DFT results

crystal & symmetry & case & method & remark & result \\
\hline
ordered Zn₀.₅Cd₀.₅AlCl₄ & P1, triclinic & - & optB88-vdW & doubtful: it includes the strain energy of another functional's geometry & formation energy -1.5 eV/atom \\
Cu₃Ta & Pm3̄m, cubic & lattice fixed to that of TaCo₃ & DFT-r2SCAN & - & mean distance to the nearest neighbour 2.546 Å; mean distance from the Cu site to its 12 nearest neighbours 2.546 Å \\